## MoSi2 in I4/mmm, Cd migration by the interstitial mechanism
DFT (r2SCAN) results
magnetic moment of Cd in the lowest-energy state: 0 μ_B
ΔV$_{rel}$ (ground state): 27.1 Å³
closest Cd-Si contact in the lowest-energy structure: 2.52 Å
closest Cd-Mo contact in the lowest-energy structure: 2.69 Å